Calculated properties

Ni2AuSn4 (R-3m) was studied in RPBE (remark: not checked against measurements), where its a-axis Drude plasma energy squared equals 35.4 eV² and its cc component of the squared intraband plasma frequency, (ħω_p,cc)² equals 16.9 eV².
Within RPBE, HfAu3 (#59) (axes labelled so that a is shorter than b) (remark: not checked against measurements) is found to have an a-axis Drude plasma energy squared of 18.6 eV², a ħ²ω_p² (Drude, E ∥ b) of 31.0 eV² and a cc component of the squared intraband plasma frequency, (ħω_p,cc)² of 12.7 eV².